trigonal NiPd7Pt4 in P-3m1, No. 164 by r²SCAN → magnetic polarization J 0.062 T, spin polarization of the density of states at the Fermi level -29 %
rhombohedral Y3Co7Cu2 in R-3m, No. 166 by r²SCAN → volume per atom 14.8 A^3/atom
orthorhombic Ba2Pd5Ag5 in Pmmm, No. 47 by r²SCAN → bulk modulus B 88 GPa
rhombohedral Na3Mn3USe8 in R-3m, No. 166 by r²SCAN → shortest Mn–Se bond length 2.63 Å, shortest U–Se bond length 2.76 Å, shortest Na–Se bond length 2.99 Å
monoclinic C8H8F4I2N2 in P21/c, No. 14 by r2SCAN+rVV10 → mh* (3° from c) 4.0 m0, hole effective mass along b 8.5 m0, valence-band hole effective mass at an angle of 3° to the reciprocal axis a* 49 m0
trigonal Sc3Cu2Zn in P-3m1, No. 164 by r²SCAN → real part of the dielectric function at 633 nm -0.84, imaginary part of the relative permittivity at 633 nm 9.3
tetragonal Ba2CrSnO6 in I4/mmm, No. 139 by r2SCAN+U → shortest Cr–O bond length 1.92 Å, shortest Sn–O bond length 2.05 Å, shortest Ba–O bond length 2.83 Å
monoclinic Sr2Ru2BP2 in C2/m, No. 12 by r²SCAN → g(EF) 0.33 per eV per atom
monoclinic SrNiIO6 in C2, No. 5 by r²SCAN → effective hole mass along a direction 2° from the a axis 2.4 m0, hole effective mass along b 8.4 m0
orthorhombic LaP6N12H4 in Aem2, No. 39 by r²SCAN → enthalpy of formation -0.63 eV/atom
C9H10ClNO5S in P-1 by r2SCAN+rVV10 → shortest H–O bond length 1.02 Å, shortest C–H bond length 1.08 Å, shortest C–O bond length 1.22 Å, shortest O–N bond length 1.23 Å, C–C nearest-neighbor distance 1.38 Å, shortest O–S bond length 1.52 Å
triclinic NaLiLa2Ti4O12 in P1, No. 1 by r2SCAN shifted to the HSE06 gap → static index of refraction (electronic only) 2.20, high-frequency dielectric constant 4.86, index of refraction at 589 nm 2.28, long-wavelength refractive-index anisotropy 0.065, birefringence Δn at 589 nm 0.078, Vd 23
BiFeO(AsO4) in P-1 by r2SCAN+U → average Bader charge of Bi 1.97 e, average Bader charge of Fe 1.52 e, average Bader charge of As 2.81 e, average Bader charge of O -1.26 e
tetragonal BaScAs in P4/nmm, No. 129 by r2SCAN+rVV10 → enthalpy of formation -1.11 eV/atom
tetragonal Ti2NbAu in P4/mmm, No. 123 by r²SCAN → real part of the dielectric function at 633 nm -14, imaginary part of the relative permittivity at 633 nm 25
monoclinic Tl3SeF in P21/m, No. 11 by r2SCAN+rVV10 shifted to the HSE06 gap → refractive index for 589 nm light polarised parallel to the b-axis 3.35, principal refractive index at 589 nm (axis nearly normal to the ab plane) 3.57, 589 nm refractive index along an indicatrix axis inclined at 7° to a 4.10